Computed values

ErAs(100) (Fm3̄m) on a Gd₂BiO₂(001) (I4/mmm) substrate, coincidence cell 2 / r²SCAN+rVV10 / W_sep: 1.74 J/m² / shortest film–substrate distance: 2.93 angstrom / Φ(film) − Φ(substrate): 0.138 eV
W(110)/TiN(001) / r²SCAN+rVV10 / W_sep: 3.24 J/m² / work of adhesion (limited to the metal's work of cohesion): 3.24 J/m² / contact angle (CA): 99.9 degrees / interface distance d_int: 2.12 angstrom